Within r2SCAN meta-GGA, C2 Nb3 V1 in #156 (+3.6% shear strain between [0001] and [11-20]) is found to have a lowest optical phonon at the zone centre (negative if imaginary) of 51.99 cm⁻¹.

Within WC, alpha-tungsten diphosphide (-1% biaxial strain in the (001) plane) is found to have a density of states within about 0.2 eV of the Fermi level of 0.269 states/eV per atom.

Al5 Co3 Ni2 in #187 (on the lattice of Ru2Co3Al5) was studied in DFT (PBE), where its mean distance to the nearest neighbour equals 2.551 Å and its mean distance from the Ni site to its 12 nearest neighbours equals 2.603 Å.

Within DFT (PBE), Mo1 N3 V2 in #71 (on the lattice of Ti2MoN3) is found to have a net moment of 0.24 μB/atom.

corundum-type titanium sesquioxide (+0.5% uniaxial strain along [11-20]) was studied in DFT-LDA (remark: doubtful), where its density of states within about 0.2 eV of the Fermi level equals 0.423 states/eV per atom.

ordered W₀.₂₅Mo₀.₇₅O₃ in #6 was studied in rVV10, where its lattice constant a equals 3.907 Å, its lattice constant b equals 3.731 Å, its lattice constant c equals 14.15 Å, its density equals 5.343 g/cm³, its mean distance to the nearest neighbour equals 1.784 Å and its β of the conventional cell equals 90.08 °.

Within rev-vdW-DF2, Fe1 Ni1 S1 Se1 in #25 (+2% biaxial strain in the (001) plane, other dimensions held) is found to have a net moment of 0.00 μB/atom.

AlB2-type ScB2 in P6/mmm (at 3 GPa) was studied in DFT (PBEsol), where its density of states within about 0.2 eV of the Fermi level equals 0.304 states/eV per atom and its mean Fermi velocity equals 6.100 10⁵ m/s.